| Compound | Case | Theory | Remark | Net s spin on the atom (in its PAW sphere) [electrons] |
|---|---|---|---|---|
| InGaZnO4 with an amorphous structure | H atom (neighbours Zn at 1.74 Å (which has 4 O), In at 2.12 Å (4 O); nearest O at 2.25 and 2.40 Å; H at 2.13 Å) with the most spin in its sphere at an O vacancy holding two H (charge +1; as two H on metals; the missing O was bonded to 2 In, 1 Ga and 1 Zn; nearest metals In at 2.1 Å, Zn at 2.2 Å, Ga at 2.3 Å, In at 2.7 Å and Zn at 3.1 Å) | DFT (r2SCAN) | a learned potential made the glass; the structure isn't a minimum in HSE06; this form is never the stable one in HSE06 | 0.222 |